Simulation summary

Calculations on La4N3F (Cmmm, #65) with r2SCAN yield a La 5d PDOS at E_F (states/eV/La atom) of 0.53, a La 4f PDOS at E_F (states/eV/La atom) of 0.080, a N 2p PDOS at E_F (states/eV/N atom) of 0.059 and a F 2p PDOS at E_F (states/eV/F atom) of 0.027.
With r2SCAN, we obtain for Y3Sc4Se8 (C2/m) an average Bader volume of Y of 15.2 Å³, an average Bader volume of Sc of 11.9 Å³ and an average Bader volume of Se of 32.1 Å³.